DFT results

With AM05, we obtain for a (010) thin film of GaAl2N3 (~14 Å thick ({110} of the parent cubic lattice)) an electron affinity of 3.12 eV.
With r2SCAN+D3(BJ), we obtain for a two-dimensional structure of In7GaSe8 [Cm, no. 8] (1-layer-thick film) (remark: doubtful) an electron affinity of 4.15 eV.
With r2SCAN+D4, we obtain for CdZn2O3 (100) [I-4m2, no. 119] (film 5.0 angstroms in thickness) an electron affinity of 4.50 eV.
With HSE06@PBE, we obtain for SrBi2O6 (11-20) [P-31m, no. 162] (film 5.6 angstroms in thickness) an electron affinity of 5.95 eV.